First-principles data

monoclinic AgHfGe₂O₇ (space group C2, monoclinic) by r2SCAN meta-GGA → critical temperature for antiferromagnetic order 15 K, magnetic transition temperature from mean-field theory (MFT) 23 K, Curie-Weiss temperature θCW -27 K, total magnon bandwidth W_mag 13 meV, largest spin-wave velocity 8.7 km s⁻¹, minimum spin-wave velocity 0.48 km s⁻¹
monoclinic ordered Rb₀.₅Li₀.₅NdMo₂O₈ (space group C2/c, monoclinic) by HSE06 hybrid DFT (remark: 4f levels left out) → theoretical minimum direct energy gap 4.83 eV
orthorhombic Cs₂BaPb₄ (space group Cmcm, orthorhombic) by r2SCAN meta-GGA → density of states at the Fermi level 0.26 per eV per atom
monoclinic La₆Si₂AsI₃ (space group C2/m, monoclinic) by r2SCAN+rVV10 → σ_abs/V for a small spherical nanoparticle in water at λ = 400–700 nm 12 μm²/μm³, σ_abs/V for a small spherical nanoparticle in water at λ = 700–1350 nm 15 μm²/μm³
Ga4Te3 (space group Pnnm) by r2SCAN+rVV10 → VB1–VB2 splitting 0.22 eV
monoclinic Sr₂InPuO₆ (space group P2₁/c, monoclinic) by r2SCAN+U → depth of the opposite-spin VBM below the overall VBM 0.59 eV, conduction band edge splitting ΔEc between spin channels 0.49 eV
orthorhombic ordered Rb₀.₅Li₀.₅DyO₂ (space group Cmcm, orthorhombic) by r2SCAN meta-GGA (remark: 4f levels left out) → theoretical VBM–CBM gap 4.09 eV
monoclinic Bi₄ZnO₉ (space group P2/c, monoclinic) by r2SCAN meta-GGA → average Bi Bader charge 2.29 e, average Zn Bader charge 1.36 e, average O Bader charge -1.17 e
La2CuZnAl6 (space group P4mm) by r2SCAN meta-GGA → hyperbolic spectral bandwidth Δ(ħω) 0.00 eV, average interband ε₂ between 800 and 2500 nm 45
AgXeF9 (space group I4/m) by r2SCAN+rVV10 → formation enthalpy -0.94 eV per atom
cubic HfCoNiSn (space group F4̄3m, cubic) by r2SCAN meta-GGA → real part of the dielectric function at 633 nm 5.6, imaginary permittivity ε″ at 633 nm 12
RbBa2CrCl8 (space group P-1) by r2SCAN+U+rVV10 → magnetization M 0.00 μ_B/atom